Q: What does r²SCAN+rVV10 give for BaCuAs (P63/mmc, #194)?
A: The vibrational Helmholtz free energy at 50 K is 21 meV/atom, the vibrational Helmholtz free energy at 100 K is 16 meV/atom, the vibrational Helmholtz free energy at 200 K is -10 meV/atom, the vibrational Helmholtz free energy at 298 K is -47 meV/atom, the vibrational Helmholtz free energy at 600 K is -204 meV/atom and the vibrational Helmholtz free energy at 1000 K is -473 meV/atom.

Q: What does r2SCAN give for CuRhSnSe4 (Imma, #74) (T = 300 K)?
A: The cubic anharmonic force as a percentage of the harmonic force at classical thermal displacements is 17, the percentage contribution of four-phonon processes to the scattering of heat-carrying phonons is 6 and the coherence contribution to lattice thermal conductivity in percent is 4.

Q: What does r²SCAN+rVV10 give for CsAuSe3 (C2/c, #15) (T = 300 K)?
A: The phonon frequency below which 50% of the heat is carried for a grain size of 100 nm is 25 cm^-1 and the phonon frequency below which 90% of the heat is carried for a grain size of 100 nm is 75 cm^-1.

Q: What does PBEsol with spin–orbit coupling give for Ta2GaC MAX phase?
A: The phonon energy at 50% accumulation of the 77 K electrical resistivity is 16 meV.